First-principles data

Compound  Symmetry  Case  Method  Result
PdSiS3  No. 12  -  Hartree-Fock  theoretical band-gap energy 9.46 eV
ordered In0.5Al0.5P0.5As0.5  No. 160  at 1 GPa  r²SCAN  ΔV/V -1.336 %